First-principles data

Ba3CaTi4(PO4)8 (C2/m), no spin by r²SCAN+U → mass density 3.60 g/cm^3